Calculated properties

1. (111) face of silicon capped with bromine atoms, reaction H(g) + Br* → HBr(g) (abstraction by a radical) at a surface Si atom, periodic surface cell, 1.15 nm²: r²SCAN+rVV10 (remark: a structure isn't fully relaxed; its electronic state is in doubt) H-Br distance at the transition state (a bond that the reaction forms) 1.49 Å, Si-Br distance at the transition state (a bond that the reaction breaks) 2.70 Å, lower bound on the transition state's imaginary frequency 193 cm-1